bixbyite In2O3 [Ia-3], interstitial Cr
functional: r2SCAN with HSE06 band edges
remark: further charges may be stable
transition level ε(+4/+3) measured from the VBM: 0.32 eV
transition level ε(+4/+3) measured down from the CBM: 2.28 eV

ordered Zr0.5Ti0.5O2 [P2/c, monoclinic], native Ti interstitial
functional: DD-RSH-CAM
remark: further charges may be stable
transition level ε(+2/0) measured from the VBM: 4.91 eV
transition level ε(+2/0) measured down from the CBM: 0.72 eV

LiTaO3 [Pnma], interstitial O
functional: r2SCAN with HSE06 band edges
remark: further charges may be stable
transition level ε(+2/0) measured from the VBM: 1.09 eV
transition level ε(+2/0) measured down from the CBM: 3.15 eV

CsNb4Br11 [Pmma, orthorhombic], substitutional O on the Br site, Wyckoff 4j, x = 0.09, y = 0.5, z = 0.22
functional: r2SCAN+rVV10 with HSE06 band edges
acceptor ionization energy (0/−1): 0.75 eV
transition level ε(0/−1) measured down from the CBM: 0.34 eV